Calculated properties

CaIn2S4 (Cccm)
functional: SCAN
net magnetization: 0.0 μB per atom

rhombohedral La₃Ac₄Po₈ (#166)
functional: r2SCAN+rVV10
net magnetization: 0.0 μB per atom

Mn2FeC (P21/c)
functional: r²SCAN
net magnetization: 0.5 μB per atom

cubic LiTaIrGa (#216)
functional: HSE06
net magnetization: 0.0 μB per atom

monoclinic Rb₃ReO₅ (#14)
functional: r²SCAN
net magnetization: 0.0 μB per atom

tetragonal MgRhIn (#131)
functional: r²SCAN
net magnetization: 0.0 μB per atom

rhombohedral Ga₇AsN₆ (#146)
functional: r²SCAN
net magnetization: 0.0 μB per atom

Tm3Ni2TaO9 (P21/c)
functional: r2SCAN+U
remark: 4f moments left out
net magnetization: 0.0 μB per atom

rhombohedral Li₇Nb₇WO₂₄ (#146)
functional: r2SCANh
net magnetization: 0.0 μB per atom

trigonal Zr₇B₁₀S₂ (#164)
functional: r²SCAN
net magnetization: 0.0 μB per atom

monoclinic Al₂Si₂O₇ (#15)
functional: r²SCAN
net magnetization: 0.0 μB per atom

TlBaLaSi3O9 (Cc)
functional: r²SCAN
net magnetization: 0.0 μB per atom

hexagonal SnTaTe₂ (#187)
functional: r2SCAN+rVV10
net magnetization: 0.0 μB per atom

monoclinic GeAsTe₃ (#11)
functional: r2SCAN+rVV10
net magnetization: 0.0 μB per atom

monoclinic Cu₄NiRh₂SnO₈ (#10)
functional: r2SCAN+U
net magnetization: 0.0 μB per atom

tetragonal K₃Tc₄O₁₂ (#123)
functional: r2SCAN+rVV10
net magnetization: 0.0 μB per atom

Ruddlesden-Popper SrLa₂Al₂O₇ (#139)
functional: HSE06
net magnetization: 0.0 μB per atom

trigonal Tl₂ZnO₂ (#156)
functional: rev-vdW-DF2
net magnetization: 0.0 μB per atom

Li2B3C13 (P-6m2)
functional: r²SCAN
net magnetization: 0.0 μB per atom

orthorhombic Ba₂TiO₄ (#42)
functional: PBEsol
net magnetization: 0.0 μB per atom

rhombohedral ThV(BO₃)₂ (#148)
functional: r2SCAN+U
net magnetization: 0.0 μB per atom

cubic Ni₇O₈ (#225)
functional: r2SCANh
net magnetization: 0.0 μB per atom

trigonal Y₂MgCS₂ (#164)
functional: HSE06
net magnetization: 0.0 μB per atom

orthorhombic InGaSe₃ (#36)
functional: r2SCAN+rVV10
net magnetization: 0.0 μB per atom